Calculated properties

| compound | symmetry | case | experiment | functional | remark | result |
|---|---|---|---|---|---|---|
| trirutile ZnTa$_{2}$O$_{6}$ | - | Re$_\text{Ta}$ center, 1/8 substitution | - | r2SCAN | doubtful | maximum atom-resolved spin moment 1.081 Bohr magnetons |
| orthorhombic GdAlO$_{3}$ | Imma | - | GdAlO3 (Pnma): ordered moment = 6.1 μB (for Gd, below 0.83 of the Néel temperature, neutron diffraction) | vdW-DF2 | - | maximum atom-resolved spin moment 6.758 Bohr magnetons |
| NpO2 | Fm-3m | - | - | PBEsol+SOC | - | maximum atom-resolved spin moment 2.743 Bohr magnetons; largest orbital moment magnitude on any atom 2.398 Bohr magnetons |
| monoclinic CrPO$_{5}$ | Cc | - | - | r2SCAN | - | maximum atom-resolved spin moment 0.883 Bohr magnetons |
| monoclinic SrAgVTe$_{3}$ | P2$_{1}$/m | (001) surface plane, 9.4 Å thin film | - | HSE06 | - | maximum atom-resolved spin moment 2.195 Bohr magnetons |
| trigonal CrTiHfN$_{3}$ | P3m1 | (11$\bar{2}$0) surface plane, 4.6 Å thin film | - | HSE06 | not the ground state | maximum atom-resolved spin moment 3.064 Bohr magnetons |
| monoclinic Gd$_{2}$Si$_{2}$O$_{7}$ | P2$_{1}$/c | (010) surface plane, 16.5 Å thin film | - | r2SCAN | - | maximum atom-resolved spin moment 6.921 Bohr magnetons |
| orthorhombic LaCrS$_{3}$ | Pnma | - | - | GAM | - | maximum atom-resolved spin moment 3.195 Bohr magnetons |
| β-H$_{3}$Fe$_{2}$O$_{3}$Cl | - | - | - | r2SCAN | - | maximum atom-resolved spin moment 3.598 Bohr magnetons |
| two-layer pseudowollastonite (CaSiO$_{3}$) | - | Zr$_\text{Ca}$ center (site 2 of 2), 1/6 substitution | - | HSE06 | doubtful: two programs disagree under PBEsol | maximum atom-resolved spin moment 1.077 Bohr magnetons |
| cubic Fr$_{3}$FeF$_{6}$ | Fm$\bar{3}$m | (110) surface plane, 10.1 Å thin film | - | PBEsol | - | maximum atom-resolved spin moment 4.036 Bohr magnetons |
| Li2MnF5 | C2/c | - | - | AM05 | - | maximum atom-resolved spin moment 3.552 Bohr magnetons |